First-principles data

Q: What does GGA-PBEsol give for the band of the antisymmetric Si-O stretch of O bonded to two Si (one mode per cell) at the reacting site after the step O-H* + SiMe3(NMe2) → O-SiMe3* + HNMe2 on alpha-cristobalite SiO2(101) with mixed OSiMe3/OH termination (2.4 and 2.4 groups/nm², respectively) (computational cell 1.6 nm² in area) (remark: not checked against measurements; one of several forms of this termination; the product may have lower forms; rough, from few k-points)?
A: The integrated IR absorption intensity per cell, summed over both in-plane polarisations is 9.6 km/mol.

Q: What does r2SCAN+rVV10 give for the band of the antisymmetric N-H stretch of NH2 bonded to Si (one mode per cell) at the reacting site after the step N-H* + SiMe3(NMe2) → N-SiMe3* + HNMe2 on Si(100)-2×1 saturated with one NH2 and one H per dimer (NH2 groups aligned on one side of the row) (computational cell 1.2 nm² in area) (remark: not checked against measurements; the product may have lower forms)?
A: The IR band intensity per simulation cell (electric field along the surface normal) is 1.9 km/mol.

Q: What does r2SCAN+rVV10 give for the band of the bend of SiH bonded to three Ru (mixed with the antisymmetric stretch of H bonded to Ru and Si; symmetric stretch of H bonded to Ru and Si; the highest in wavenumber of 3 such; one mode per cell) at the reacting site before the step Cl* + SiH3* → SiH3Cl (earlier: SiH3Cl dissociates at its bond to Cl) on bare Ru(0001) surface (computational cell 1.0 nm² in area) (remark: not checked against measurements)?
A: The IR band intensity per simulation cell (electric field along the surface normal) is 2.6 km/mol.

Task: estimate the r2SCAN+rVV10 result for the band of the wag of CH2 bonded to two C (2 modes per cell) at the reacting site after the step Ru(EtCp)2 → C14H17Ru* + H* (Ru(EtCp)2 dissociates at a C-H bond of an ethyl's CH3) on Ir(111) + 1/4 ML O (fcc hollows, 2×2) (computational cell 1.0 nm² in area) (remark: not checked against measurements; the product may have lower forms).
Answer: IR band intensity per simulation cell (electric field along the surface normal) 0.3 km/mol

Q: What does r2SCAN+rVV10 give for the band of the bend of OH bonded to Ga and In (the lower in wavenumber of 2 such; one mode per cell) at the reacting site before the step O-H* + O-SiMe2(NMe2)* → (O)2SiMe2* + HNMe2 (earlier: SiMe2(NMe2)2 binds at O-H and loses NMe2 as HNMe2) on amorphous InGaZnO4 with 6.9 OH per nm² (1.2 nm² cell) (remark: not checked against measurements; one small patch, and a learned potential made the glass)?
A: The IR band intensity per simulation cell (electric field along the surface normal) is 0.9 km/mol.

Q: What does rev-vdW-DF2 give for the band of the skeletal bend at CH bonded to two C and Hf (mixed with the bend of CH bonded to two C and Hf; skeletal bend at Hf bonded to 10 C, Cl and O; the higher in wavenumber of 2 such; 4 modes per cell) at the reacting site after the step O-H* + HfCp2Cl2 → O-Hf(C5H5)2Cl* + HCl on hydroxylated monoclinic HfO2(-111), with 2.3 terminal OH and 2.3 bridging OH per nm² (1.3 nm² cell) (remark: not checked against measurements; the product may have lower forms)?
A: The IR band intensity per simulation cell (electric field along the surface normal) is 5.6 km/mol.

Q: What does GGA-PBEsol give for the band of the rock of NH2 bonded to Si (the highest in wavenumber of 3 such; one mode per cell) at the reacting site before the step N-H* + N-Hf(NH2)3* → (N)2Hf(NH2)2* + NH3 (earlier: HfCl4 binds at N-H and loses Cl as HCl, then NH3 replaces the grafted group's Cl with NH2, releasing HCl (three times)) on β-Si3N4(0001) with 6.0 NH2/nm² and 6.0 NH/nm² (computational cell 1.5 nm² in area) (remark: not checked against measurements; rough, from few k-points)?
A: The integrated IR absorption intensity per cell, summed over both in-plane polarisations is 120 km/mol.

Task: estimate the r2SCAN+rVV10 result for the band of the bend of CH bonded to two C and Ru (the 2nd highest in wavenumber of 6 such; one mode per cell) at the reacting site after the step RuCp2 → Ru(C5H5)* + C5H5* on bare Rh(111) surface (computational cell 1.0 nm² in area) (remark: not checked against measurements; the product may have lower forms).
Answer: IR band intensity per simulation cell (electric field along the surface normal) 0.0 km/mol